Computed values

* ordered AlP₀.₄As₀.₆ in I4̄m2, (1 0 0) surface, 4.0 Å thick: PBEsol surface energy σ 0.72 J m⁻²